- clean (110)-oriented RuAl surface, F atom (bonded to Al and Ru of the surface) of reacted SF4 (split into FS (on Ru), F (on Al) and 2 × F (on Al and Ru)), surface concentration Γ = 1.00 nm⁻²: r2SCAN+rVV10 (remark: other products may be lower) F–Al bond length to the surface 1.77 Å, F–Ru bond length to the surface 2.32 Å, perpendicular height above the outermost heavy atom of the adsorbate-free substrate 1.4 Å
- Al2O3 (amorphous, 7.2 surface OH per nm²), F atom (bonded to Al of the surface) of intact adsorbed SF4, surface concentration Γ = 0.90 nm⁻²: r2SCAN+rVV10 (remark: one small patch, and a learned potential made the glass; the surface is metastable, as it has a lower form; partly dissociated, with a bond stretched by over 18%; at best metastable, as a reacted form is lower) F–Al bond length to the surface 1.83 Å, perpendicular height above the outermost heavy atom of the adsorbate-free substrate -0.2 Å
- (0001)-oriented AlN with three-quarters of a monolayer of fluorine atoms, referenced to the topmost aluminum layer, surface F atom (bonded to Al, and to Al of the adsorbate; level with the adsorbate-free surface's top heavy atom; one of 2 alike) beside reacted AlCl3 (split into AlCl2 (on Al and F) and Cl (on Al)), surface concentration Γ = 1.00 nm⁻²: r2SCAN+rVV10 (remark: the slab has an unscreened polarization field; other products may be lower) d(F–Al) 1.79 Å, length of the F-Al bond to the adsorbed species 1.75 Å
- clean (110)-oriented NiAl surface, F atom (bonded to Al and Ni of the surface; one of 2 alike) of reacted SF4 (split into S (on Al and Ni), 2 × F (on Al and Ni) and 2 × F (on Al)), surface concentration Γ = 1.08 nm⁻²: r2SCAN+rVV10 (remark: other products may be lower) F–Al bond length to the surface 1.73 Å, F–Ni bond length to the surface 2.16 Å, perpendicular height above the outermost heavy atom of the adsorbate-free substrate 1.4 Å